First-principles data

r2SCAN+rVV10 run on Ge5SbTe4 in I4/mmm finished: formation energy = 0.0 eV per atom
r2SCAN run on LaScAs2 in R-3m finished: formation energy = -1.7 eV per atom
r2SCAN run on Nb3B2As in P63/mmc finished: formation energy = -0.7 eV per atom
r2SCAN run on FeRh3Ir in P21/m finished: formation energy = -0.1 eV per atom
r2SCAN run on kojonenite (Pd7SnTe2) finished: formation energy = -0.3 eV per atom
r2SCAN+U run on TiP3O9 (titanium metaphosphate) in Cc finished: formation energy = -2.6 eV per atom
r2SCAN run on NaAcTiO4 in P4/nmm finished: formation energy = -3.2 eV per atom
r2SCAN run on Gd6MgSi2S14 in P3 finished: formation energy = -1.9 eV per atom
r2SCAN+rVV10 run on Sm2YIn3Te6 in C2/m finished: formation energy = -1.1 eV per atom
r2SCAN run on La4AgO7 in C2/m finished: formation energy = -3.1 eV per atom
r2SCAN run on TaCoNiGa in F-43m finished: formation energy = -0.3 eV per atom
r2SCAN run on Mg5Pd6Sb in Cmmm finished: formation energy = -0.7 eV per atom
r2SCAN run on Ag3Zn2 in I4/mmm finished: formation energy = 0.0 eV per atom
r2SCAN run on Ca2PdGa12 in P4/mmm finished: formation energy = -0.4 eV per atom
r2SCAN run on CuAu4Zn4 in I4/mmm finished: formation energy = -0.2 eV per atom
r2SCAN run on VRhIrPt in Pmmm finished: formation energy = -0.5 eV per atom